Calculated properties

Compound & Case & Functional & Remark & Diffusion barrier for 10 Å of travel starting at the global-minimum site [eV] \\
\hline
Li interstitial in a-Zn2SiO4 & charge q = +1, average of all cells & HSE06 on r²SCAN geometries & not checked against measurements; a learned potential made the glass; a lower path may be missing & 1.15 \\
interstitial Rh solute atom in hydrogen-containing amorphous silicon nitride (SiN:H, 20% H) & charge q = 0, average of all cells & PBEsol on r²SCAN geometries & not checked against measurements; the glass is a bond-switching model; the guest binds to a flaw of the glass in some cells & 2.46 \\
Li interstitial in a-SiO2 & charge q = +1, average of all cells & r²SCAN+rVV10 on r²SCAN geometries & the same calculation in r2SCAN missed its lab check; a learned potential made the glass & 0.58 \\
Cu interstitial in a-La2Hf2O7 & charge q = 0, average of all cells & r²SCAN+rVV10 on r²SCAN geometries & not checked against measurements; a learned potential made the glass; charge or spin leaves the guest in some cells & 1.44 \\
Cu interstitial in a-Na2Si2O5 & charge q = 0, average of all cells & HSE06 on r²SCAN geometries & not checked against measurements; a learned potential made the glass; a lower path may be missing; charge or spin leaves the guest in some cells; an electronic state is unsure & 1.23 \\
Bi interstitial in a-Al2O3 & charge q = +1, average of all cells & r²SCAN & not checked against measurements; a learned potential made the glass; a lower path may be missing & 4.55 \\
extra Na atom in phosphosilicate glass with one P to eight Si & charge q = +1, average of all cells & r²SCAN+rVV10 on r²SCAN geometries & not checked against measurements; the glass is a bond-switching model & 0.92 \\
interstitial K in organosilicate glass (SiCOH), CH3/Si = 1/3 & charge q = +1, average of all cells & PBEsol on r²SCAN geometries & not checked against measurements; the glass is a bond-switching model & 0.50 \\
Al interstitial in a-Nb2O5 & charge q = +3, average of all cells & r²SCAN+rVV10 on r²SCAN geometries & not checked against measurements; a learned potential made the glass & 1.99 \\
an extra Al atom in amorphous SiOCN with 11% H & charge 0, mean over cells & r²SCAN+rVV10 on r²SCAN geometries & not checked against measurements; the glass is a bond-switching model; a lower path may be missing & 2.88 \\
K interstitial in a-LaAlO3 & charge q = +1, average of all cells & PBEsol on r²SCAN geometries & not checked against measurements; a learned potential made the glass & 2.66 \\
Ru interstitial in a-InGaZnO4 & charge q = +4, average of all cells & PBEsol on r²SCAN geometries & not checked against measurements; a learned potential made the glass; an electronic state is unsure; a lower path may be missing & 4.27 \\